Task: estimate the r2SCAN meta-GGA result for YbHCl [P4/nmm].
Answer: mean Bader basin volume (Yb) 15.5 Å³, mean Bader basin volume (H) 8.6 Å³ and mean Bader basin volume (Cl) 24.4 Å³

Task: estimate the r2SCAN meta-GGA result for La2AuZn3 [Pmm2].
Answer: width of hyperbolic range 0.00 eV and mean interband ε2 from 800 to 2500 nm 43